{"formula": "Zn2SiO4 phase II", "observed": "Zn2SiO4 (willemite, R-3): band gap 5.4 eV", "xc": "DD-r2SCANH", "calculated widest DOS gap near the Fermi level EF [eV]": 6.378, "calculated occupied-unoccupied gap [eV]": 6.378}
{"formula": "Co3Ca2O8", "sg": "C2/m", "xc": "SevenNet-0 (machine-learned potential)", "volume [Å^3/atom]": 11}
{"formula": "BaRb2O2", "sg": "C2/m", "case": "fluorine substituting for oxygen (F_O), on 1 of 14 sublattice sites", "xc": "SevenNet-l3i5 (machine-learned potential)", "substitutional energy [eV]": -2.8}
{"formula": "Al5N2PSb2", "sg": "Imm2", "xc": "SevenNet-l3i5 (machine-learned potential)", "volume [Å^3/atom]": 17}
{"formula": "Na2UO3", "sg": "C2/m", "case": "(010) surface, 5.1 Å film", "xc": "HISS", "highest spin moment of any atom [Bohr magnetons]": 1.173}
{"formula": "CuSr2O3", "sg": "Immm", "case": "sodium substituting for strontium (Na_Sr), on 1 of 10 sublattice sites", "xc": "r²SCAN", "average DOS within approximately ±0.4 eV of the Fermi level [states/eV per atom]": 0.099}
{"formula": "CdSiP2", "sg": "I-42d", "case": "vanadium substituting for cadmium, on 1 of 10 sublattice sites", "xc": "PBEsol+SOC", "net spin magnetic moment per cell [Bohr magnetons]": 2.999, "highest spin moment of any atom [Bohr magnetons]": 2.268, "max. abs. orbital moment on a single atom [Bohr magnetons]": 0.114}
{"formula": "ordered Al0.625In0.25Ga0.125Sb0.5As0.5", "sg": "P1", "xc": "PBEsol+D3(BJ)", "remark": "doubtful: it includes the strain energy of another functional's geometry", "mixing enthalpy with respect to Cm Al5Ga3Sb4As4 and Cm Al5In3Sb4As4 [meV per atom]": 2.967}
{"formula": "Al2Cu3Au", "sg": "I4_1/amd", "xc": "BEEF-vdW", "remark": "doubtful: it includes the strain energy of another functional's geometry", "formation energy from the elements [eV/atom]": -0.2}
{"formula": "Co4WTa", "sg": "P-3m1", "xc": "EAM (force field)", "remark": "without LO-TO splitting", "top zone-centre optical mode [1/cm]": 414}
{"formula": "CrFeSb4", "sg": "P2/m", "case": "(110) surface, 11.1 Å film", "xc": "GGA-PBEsol", "average DOS within approximately ±0.2 eV of the Fermi level [states/eV per atom]": 0.701, "spin polarization ratio near the Fermi energy [%]": -34.41, "highest spin moment of any atom [Bohr magnetons]": 2.865}
{"formula": "Cr2CoSe4(1 1 0) slab", "sg": "C2/m", "case": "3.4 Å thick", "xc": "HISS", "magnetization M [μB/atom]": 1.0}
{"formula": "Zr2N", "sg": "P-3m1", "xc": "r²SCAN", "average DOS within approximately ±0.4 eV of the Fermi level [states/eV per atom]": 0.722, "Hill-averaged shear modulus GH [GPa]": 43.17, "Hill-averaged Young's modulus [GPa]": 118.4, "single-crystal elastic constant C11 [GPa]": 300.8, "single-crystal elastic constant C12 [GPa]": 51.53, "single-crystal elastic constant C13 [GPa]": 92.36}
{"formula": "TiSiC2(11-20) slab", "sg": "R3m", "case": "7.9 Å thick", "xc": "r²SCAN", "remark": "doubtful: the cells may differ in a second way, such as a distortion that only some of them made, so their differences needn't come from the stated change", "E_vac − E_CBM [eV]": 3.9}
{"formula": "MgBa2F6(10-10) slab", "sg": "P-3m1", "case": "14.9 Å thick", "xc": "HSE12+SOC", "calculated energy gap [eV]": 7.2}
{"formula": "ordered Cd0.5Zn0.5Te(1 1 0) slab", "sg": "Pmc2_1", "case": "7.7 Å thick", "xc": "LDA", "remark": "doubtful: it includes the strain energy of another functional's geometry", "surface formation energy [J/m^2]": 0.4}
{"formula": "PtBaAs2O8", "sg": "P-3", "case": "antimony substituting for arsenic (Sb_As), on 1 of 6 sublattice sites", "xc": "r²SCAN", "calculated widest DOS gap near the Fermi level EF [eV]": 2.632, "calculated occupied-unoccupied gap [eV]": 2.632}
{"formula": "MgSc2Zn", "sg": "P4/mmm", "xc": "PET-OMAD-S (machine-learned potential)", "Hill-averaged shear modulus GH [GPa]": 30.89, "Hill-averaged Young's modulus [GPa]": 78.33, "single-crystal elastic constant C11 [GPa]": 86.07, "single-crystal elastic constant C12 [GPa]": 44.38, "single-crystal elastic constant C13 [GPa]": 48.28, "single-crystal elastic constant C33 [GPa]": 60.29}
{"formula": "W2P3", "sg": "C2/m", "case": "neutral oxygen interstitial (O_i), 30 atoms/cell", "xc": "TASK", "average DOS within approximately ±0.4 eV of the Fermi level [states/eV per atom]": 0.319}
{"formula": "PtSr2H6(1 1 0) slab", "sg": "Cmce", "case": "10.2 Å thick", "xc": "GGA-PBEsol", "calculated minimum direct energy gap [eV]": 1.720}
{"formula": "MoNCl3", "sg": "P-1", "case": "two-dimensional crystal, 2-layer stack", "xc": "HSE06", "VBM depth below vacuum [eV]": 8.6}
{"formula": "SnAl3Pt4Y2", "sg": "C222", "case": "iridium substituting for platinum (Ir_Pt) (site 1 of 3), on 1 of 12 sublattice sites", "xc": "GGA-PBEsol", "average DOS within approximately ±0.4 eV of the Fermi level [states/eV per atom]": 0.460}
{"formula": "Bi2Mn2Ba", "sg": "I4/mmm", "case": "selenium substituting for bismuth (Se_Bi), on 1 of 10 sublattice sites", "xc": "r²SCAN", "remark": "not the ground state", "a [angstrom]": 4.558, "lattice parameter c [angstrom]": 14.44, "average nearest-neighbor distance at the 4-coordinate dopant site [angstrom]": 2.700, "relative change in volume per atom [%]": -1.870}
{"formula": "AlTa4Si", "sg": "I422", "xc": "r²SCAN", "formation energy from the elements [eV/atom]": -0.4}